| Crystal | Space group | System | Method | BSE binding energy of the lowest singlet exciton [eV] | Energy of the first bright exciton relative to the lowest singlet exciton [meV] | E(first non-dark singlet) − E(S1) [meV] | First bright exciton's total oscillator strength [per nm³] | f_osc (first bright exciton, optimal polarization) [per nm³] | Exciton singlet–triplet splitting [meV] |
|---|---|---|---|---|---|---|---|---|---|
| Na3NbO4 | P2/c | gap: G0W0 | the Bethe-Salpeter equation (on r²SCAN's bands) | 1.794 | 68 | 30 | 0.11 | 0.3 | 511.3 |